First-principles data

glassy Zr0.69Si0.31O1.634N0.244 was studied in r²SCAN with HSE06's shift (remark: a learned potential made the glass), where its calculated Tauc gap energy ET equals 3.98 eV and its refractive index n at λ = 633 nm equals 2.061.
glassy 54.8SiO2-37.6BaO-7.5B2O3 (mol%) was studied in r²SCAN with HSE06's shift (remark: a learned potential made the glass), where its calculated Tauc gap energy ET equals 6.13 eV and its refractive index n at λ = 633 nm equals 1.624.
glassy 22Al2O3-43.9HfO2-34.1SiO2 (mol%) was studied in r²SCAN with HSE06's shift (remark: a learned potential made the glass), where its calculated Tauc gap energy ET equals 6.04 eV and its refractive index n at λ = 633 nm equals 1.785.
Within r²SCAN with HSE06's shift, amorphous Sn72W18Si10 oxide (remark: a learned potential made the glass) is found to have a calculated Tauc gap energy ET of 3.40 eV and a refractive index n at λ = 633 nm of 1.972.
glassy Sb12As8Ge7S73 was studied in r²SCAN with HSE06's shift (remark: a learned potential made the glass; this method failed a lab check: Tauc gap, between like materials), where its calculated Tauc gap energy ET equals 2.15 eV.
Within r²SCAN with HSE06's shift, glassy Hf0.68Ba0.32O0.738N0.628 (remark: a learned potential made the glass) is found to have a calculated Tauc gap energy ET of 3.10 eV and a refractive index n at λ = 633 nm of 2.264.
amorphous Ta50Al22Bi21Ti7 oxide was studied in r²SCAN with HSE06's shift (remark: a learned potential made the glass), where its calculated Tauc gap energy ET equals 4.25 eV and its refractive index n at λ = 633 nm equals 2.137.
Within r²SCAN with HSE06's shift, amorphous Sb56Te33S11 (remark: a learned potential made the glass; this method failed a lab check: Tauc gap, between like materials) is found to have a calculated Tauc gap energy ET of 0.539 eV.